First-principles data

hexagonal MoS2Se2Ta (No. 187), As substitutional on S (As_S), 1/8 substitution by PBE+D3(BJ) -> a 3.295 Å, c lattice constant 12.28 Å, mean dopant–neighbour distance over the 3 closest atoms 2.598 Å, change in average atomic volume 0.089 %
trigonal CdTe2Zn (No. 156), (11-20) slab, d_slab = 6.6 Å by PBEsol -> calculated minimum direct band gap 1.972 eV
trigonal C5MoSi4 (No. 156), neutral vacancy on the C sublattice (V_C) (site 5 of 5), 40-site supercell, all Δμ = 0 relative to the elemental phases by PBEsol -> formation enthalpy 0.78 eV
Hg4ZnTe5 (I-4m2), (100) surface, 9.3 Å film by LDA -> E_vac − E_CBM 4.43 eV
orthorhombic FeNi (No. 66), (001) slab, d_slab = 3.7 Å by CHGNet 0.3.0 (machine-learned potential) -> surface energy σ 1.82 J m-2
cubic AsCl6KRb2 (No. 225) by PBEsol+D3(BJ) (remark: doubtful: it includes the strain energy of another functional's geometry) -> formation energy per atom -1.58 eV per atom
half-Heusler FeSbTa, (110) slab, d_slab = 10.4 Å by LAK (remark: doubtful: it includes the strain energy of another functional's geometry) -> surface energy σ 2.02 J m-2
bcc In, (001) slab, d_slab = 17.2 Å by PBE -> WF 3.65 eV; vs experimental value: In (I4/mmm): work function = 4.09 eV (polycrystal, photoelectric effect)